An O atom (neighbours Ga at 1.84 Å (which has 4 O), Zn at 2.00 Å (4 O), In at 2.11 Å (5 O)) in amorphous InGaZnO4 (cooled at 270 K/ps) (defect-free, quenched sample 1, 1 eV broadening, energy scale calibrated to ZnO's measured peak) was studied in LAK with a full core hole on r2SCAN geometries (remark: not checked against measurements; a learned potential made the glass), where its O K-edge XAS peak cross-section (1st of 3 peaks) equals 0.93 Mb, its O K-edge XAS peak cross-section (peak 2 of 3) equals 0.83 Mb and its O K-edge XANES intensity at the top of peak 3 of 3 (as a cross section) equals 0.49 Mb.